HSEsol+SOC gives CaZrB₄ (space group P6/mmm, no. 191) a calculated band gap of 0.00 eV.
HSE06 gives RhAsTe (space group Pca21) a calculated band gap of 0.91 eV.